| formula | space group | case | functional | remark | conduction band minimum below the vacuum level [eV] |
|---|---|---|---|---|---|
| RhAsS(110) surface | P2_13 | film thickness 8.1 Å | DFT (PBEsol) | - | 4.51 |
| ZrTiO4 | P-421m | (100) surface, 9.4 Å film | HSE12 | - | 3.78 |
| MgCd2Zn2S5(010) surface | Cm | film thickness 7.9 Å | GAM | - | 3.69 |
| Ba2SbSnP | P21/m | (100) surface, 14.7 Å film | TM | - | 2.56 |
| Cs2KI3 | - | (11-20)-cut slab, ~10 Å thick ({110} of the parent cubic lattice), outermost Cs replaced by Tl | SG4 | - | 2.26 |
| low-temperature orthorhombic NaCN | Pmmn | (001) surface, 14.6 Å film | DFT (PBEsol) | - | 2.84 |
| Li2MnTeO6(100) surface | C2 | film thickness 7.1 Å | HSE06 hybrid DFT | - | 5.25 |
| HfS2Br2 | - | Te on the S site (site 2 of 2) in a sheet, substitution level 1/12 | sX-LDA | - | 4.54 |
| MnZn2N3 | Cmc21 | (100) surface, 9.4 Å film | r²SCAN+rVV10 | not the ground state | 4.32 |
| Al5PAsSb3(11-20) surface | R3m | film thickness 8.4 Å | DFT (PBEsol) | - | 4.31 |
| α-TeVO4(001) surface | P2_1/c | film thickness 18.1 Å | r2SCAN meta-GGA | - | 4.45 |
| CdHg4SSe4(100) surface | I-4m2 | film thickness 4.3 Å | DFT (PBEsol) | - | 4.24 |
| zircon LuVO4(100) surface | - | film thickness 10.5 Å | r²SCAN+D3(BJ)-ATM | - | 4.50 |
| NaRhS2(10-10) surface | P-3m1 | film thickness 9.3 Å | HSE06 hybrid DFT | - | 4.33 |
| ScAgSe2(100) surface | P2_12_12_1 | film thickness 6.0 Å | HSE06 hybrid DFT | - | 3.81 |
| Pb3SnO6 | R-3 | (11-20) surface, 5.9 Å film | HSE06 hybrid DFT | - | 3.31 |
| In3Ga2P3Sb2(010) surface | Cm | film thickness 4.2 Å | r2SCAN meta-GGA | - | 3.53 |
| PdZnF6 | R-3 | (11-20) surface, 12.5 Å film | HISS | - | 7.63 |
| In2SiS3 | P-1 | nanosheet, N = 3 layers | HISS | doubtful: the k-points may have missed a band edge, or a crossing of bands | 2.77 |
| Ag2HfCl6 | - | Zn substituting for Ag in a sheet, 1 in 8 | HSE06 hybrid DFT | - | 3.85 |
| Na3Sr3Sb2Bi | - | (10-10)-cut slab, thickness: approx. 14 Å, indexing: ordered cell, substitution: Ba for outermost Sr | HISS | - | 1.66 |
| LaSeCl(100) surface | Pnma | film thickness 18.8 Å | HISS | - | 4.36 |
| Li2GeF6 | P42/mnm | (101) surface, 8.1 Å film | DFT (PBEsol) | - | 2.64 |
| Cs2TiF6(110) surface | Fm-3m | film thickness 12.7 Å | r2SCAN meta-GGA | - | 3.30 |
| HfSnSe2Te2 | C2/m | (010) surface, 7.7 Å film | DFT (PBEsol) | - | 5.15 |
| CsK2At3(10-10) surface | P-3m1 | film thickness 18.1 Å | SCAN+rVV10 | - | 2.03 |
| InSiTe3 | - | neutral Te-site vacancy in a sheet, 30 atoms per supercell | SCAN+rVV10 | doubtful | 4.34 |
| Be2SnSiP4 | I-4 | (100) surface, 13.1 Å film | r2SCAN meta-GGA | - | 5.06 |
| RbNaTlBi | - | (11-20)-cut slab, thickness t ≈ 11 Å (ordered-cell indices) | HSE06 hybrid DFT | - | 2.14 |
| Ba2RuO2Se2(010) surface | C2/m | film thickness 10.0 Å | HSE06 hybrid DFT | - | 2.55 |
| PdTeO3 | P21/m | sheet, 1 layer | r2SCAN meta-GGA | - | 3.43 |
| BaMgF4(010) surface | Cmcm | film thickness 14.4 Å | r2SCAN meta-GGA | - | 1.02 |